DFT results

[DD-r2SCAN] 4H-SiC (P63mc), As on Si's site next to O on C's site, in its lowest form at each charge (remark: not checked against measurements): lowest principal value of the force dipole tensor at defect charge q = +1, Fermi level at the top of the valence band (positive when it dilates the crystal) = -4.0 eV, elastic dipole tensor, middle principal component, q = +1, E_F at VBM, positive if the defect expands the lattice = 0.9 eV, highest principal component of the elastic dipole tensor, P_max (charge state +1, Fermi level at the valence band maximum, positive for expansion of the host) = 20.4 eV
[DFT-HSE06] beta-Ga₂O₃ (C2/m), interstitial S atom (Sᵢ), ground-state configuration along the migration path (remark: a rival form or path lies close; not checked against measurements): lowest principal value of the force dipole tensor at defect charge q = +2, Fermi level at the top of the valence band (positive when it dilates the crystal) = 19.5 eV, elastic dipole tensor, middle principal component, q = +2, E_F at VBM, positive if the defect expands the lattice = 27.3 eV, highest principal component of the elastic dipole tensor, P_max (charge state +2, Fermi level at the valence band maximum, positive for expansion of the host) = 28.3 eV